Simulation summary

Formula & System & Functional & Remark & Zinc-67 quadrupolar coupling C_Q [MHz] \\
\hline
amorphous InGaZnO4 (cooled at 270 K/ps) & Zn atom (bonded to 3 O and 1 H; to 4 O without the defect; 1.78 Å from the defect) at an O vacancy holding two H (charge 0; as two H on metals; the missing O was bonded to 1 In, 1 Ga and 2 Zn; nearest metals Ga at 1.8 Å, Zn at 2.0 Å, In at 2.2 Å, Zn at 2.3 Å and In at 3.6 Å) & LAK on r2SCAN geometries & such values missed their lab check; a learned potential made the glass & 20.5 \\